{"formula": "product complex of the vapor-phase ligand redistribution WF6 + Al(C2H5)3 → W(C2H5)F5 + Al(C2H5)2F", "case": "singlet state", "xc": "r²SCAN-D4//ωB97X-D3(BJ)", "remark": "not checked against measurements", "relative enthalpy at 298 K (vs. separated reactants) [kJ/mol]": -134.5}
{"formula": "alpha-Al2O3", "sg": "R-3c", "case": "interstitial C, net spin 1 μB at charge +3 and 0 μB at charge +2", "xc": "DD-r²SCAN", "remark": "the same atoms are lower as another defect; such values missed their lab check", "reorganisation energy λ for q = +3, starting at the q = +2 equilibrium geometry [eV]": 2.65, "electron–phonon coupling strength (Huang–Rhys factor) in charge state +3, from the geometry of charge state +2": 56, "effective harmonic phonon energy of the q = +3 potential energy curve in the +3/+2 configuration coordinate diagram [meV]": 43, "reorganisation energy λ for q = +2, starting at the q = +3 equilibrium geometry [eV]": 2.94, "electron–phonon coupling strength (Huang–Rhys factor) in charge state +2, from the geometry of charge state +3": 49, "effective harmonic phonon energy of the q = +2 potential energy curve in the +3/+2 configuration coordinate diagram [meV]": 56}
{"formula": "a-InGaZnO (In:Ga:Zn = 5:1:6)", "case": "30 In atoms, defect-free, melt-quenched sample 2", "xc": "r2SCAN", "remark": "not checked against measurements; a learned potential made the glass", "average initial-state chemical shift in In 1s binding energy for the 14 sites that are 5-fold coordinated by oxygen, referenced to the mean over all indium sites [eV]": 0.19, "average initial-state chemical shift in In 1s binding energy for the 13 sites that are 6-fold coordinated by oxygen, referenced to the mean over all indium sites [eV]": -0.24}
{"formula": "the reaction Ir(EtCp)* → Ir* + (EtCp)* on Ir(111)", "xc": "rev-vdW-DF2", "remark": "this method missed its lab check; the saddle has no imaginary mode on a rigid slab; DFT didn't follow the whole path", "energy barrier for the surface reaction from the adsorbed initial state [eV]": 1.73}
{"formula": "transition state of the gas-phase ligand exchange Ir(acac)(CO)2 + Al(CH3)3 → Ir(CH3)(CO)2 + Al(acac)(CH3)2", "case": "singlet path; acac: acetylacetonate", "xc": "ωB97X-D3(BJ)", "r(Ir–O) for the bond being broken [angstrom]": 2.08, "Ir–O Mayer BO (bond being broken)": 0.54, "r(Al–C) for the bond being broken [angstrom]": 2.03, "Al–C Mayer BO (bond being broken)": 0.85, "d(Ir–C) of the forming bond [angstrom]": 2.56, "Mayer bond order between the bond-forming Ir and C atoms": 0.23}
{"formula": "substitutional nitrogen impurity (N_O) in amorphous In-Ga-Zn-O of composition In:Ga:Zn = 2:1:3", "case": "threefold O site in the pristine host with Ga at 1.89 Å and In at 2.09 and 2.19 Å, E_F = E_C, ½N2 and ½O2 as references", "xc": "HSE06", "remark": "a learned potential made the glass; not checked against measurements, and a related check on crystals missed; one site in one model; may include the glass's own relaxation", "formation energy in charge state +1 [eV]": 4.77, "formation energy in charge state -1 [eV]": 4.16}
{"formula": "one added water molecule (whole or as two hydroxyls) in amorphous Ga-Zn oxide (Ga:Zn = 2:1)", "case": "at a site beside a void where it rests at charge 0 as two hydroxyls, with O bonded to Ga at 1.88 Å, Ga at 1.95 Å, and O bonded to Ga at 1.83 Å, Fermi level at the conduction band minimum, against water vapour", "xc": "DD-PBE0", "remark": "a learned potential made the glass; not checked against measurements, and a related check on crystals missed; without dispersion; one site in one model; includes a lasting rearrangement of the glass", "formation energy in charge state 0 [eV]": -0.84}
{"formula": "amorphous Si2N2O with 1.7 NH2, 3.4 OH and 3.4 NH per nm²", "case": "reaction O-H* + HfCl4 → O-HfCl3* + HCl, 1.18 nm² cell", "xc": "rev-vdW-DF2//r²SCAN+rVV10", "remark": "r2SCAN+rVV10 missed its lab check on barriers; includes a surface proton's move; its edge-sharing tetrahedra may be unusually reactive; one patch of a glass that a learned potential made; the saddle may be that of another motion; the slab has a lower form", "activation energy from the adsorbed state [eV]": 0.92}
{"formula": "W(110)/m-HfO2(010)/W(110) stack with 5.6 extra O atoms per nm²", "case": "model's 8 W atoms bonded to ten W and one O in the electrode in a stack", "xc": "PBEsol on r²SCAN geometries", "remark": "atoms' shifts narrowly missed their lab check; one small model of the interface", "average W 4f core-level shift in the initial-state approximation, relative to the mean binding energy inside the electrode [eV]": 0.14, "lowest tungsten 4f core-level binding-energy shift (initial state) from the average over the interior of the electrode [eV]": -0.01, "maximum initial-state W 4f core-level shift relative to the mean line inside the electrode [eV]": 0.36}
{"formula": "HfF4(100)", "case": "reaction Hf(hfac)4* → Hf vacancy + Hf(hfac)4(g) at a top Hf atom (originally bonded to 6 F), 1.52 nm² cell", "xc": "ωB97M-V//r²SCAN+rVV10", "remark": "not checked against measurements; a state may be metastable; crowded by its periodic images", "ΔE_des of the etch product [eV]": 1.61}
{"formula": "moly disilicide", "sg": "I4/mmm", "case": "(1 0 3) surface plane, axes: 3.2 × 3.2 × 7.9 Å", "xc": "RPBE//rev-vdW-DF2", "remark": "not checked against measurements", "E_surf [J m⁻²]": 2.09}
{"formula": "TiTaN2", "sg": "I41/amd", "case": "interstitial Li (Li_i) diffusion, ordered phase of the alloy", "xc": "PBEsol on r²SCAN geometries", "remark": "not checked against measurements", "activation energy for migration in three dimensions [eV]": 1.28, "transition-state solution energy of Li, highest saddle, vs. elemental bulk Li [eV]": 5.36}
{"formula": "gas-phase dissociative ionization e⁻ + SiH3(CH2SiMe3) → SiH3 + CH2SiMe3⁺ (rearranged) + 2 e⁻", "xc": "PBE0-D3(BJ)//ωB97X-D3(BJ)", "remark": "not checked against measurements", "0 K thermochemical limit for the reaction [eV]": 10.02}
{"formula": "amorphous Ga-Zn mixed oxide with a molar Ga-to-Zn ratio of 1:2", "case": "interstitial H (charge 0; as H on metal; nearest metals Zn at 1.7 Å, Zn at 1.9 Å, Ga at 2.9 Å, Zn at 3.6 Å and Ga at 3.7 Å)", "xc": "LAK on r²SCAN geometries", "remark": "not checked against measurements; a learned potential made the glass; the structure isn't a minimum in HSE06; this form is never the stable one in HSE06", "standard deviation σ of the entire In, Ga and H hyperfine pattern in ESR [mT]": 11.3, "overall ESR hyperfine broadening from In, Ga and H nuclei (standard deviation σ, single dominant nucleus excluded) [mT]": 1.0, "spin delocalization (participation ratio, fraction of the ~160-atom cell)": 0.060}
{"formula": "the reaction CH2C* → CH2* + C* on Ru(0001)", "xc": "optB88-vdW//rev-vdW-DF2", "remark": "the same calculation in rev-vdW-DF2 missed its lab check", "energy barrier for the surface reaction from the adsorbed initial state [eV]": 1.51}
{"formula": "AlMe2Cl adsorbed on α-cristobalite SiO2(101) with 4.9 NH2 per nm²", "case": "coverage 0.61 per nm², intact", "xc": "r²SCAN+rVV10", "remark": "the surface is metastable, as it has a lower form", "E_def(surface) [eV]": 0.36, "adsorbate deformation energy [eV]": 0.43, "interaction energy of the strained adsorbate and surface in the distortion/interaction analysis [eV]": -2.59, "nonlocal dispersion contribution to the adsorption energy [eV]": -0.28}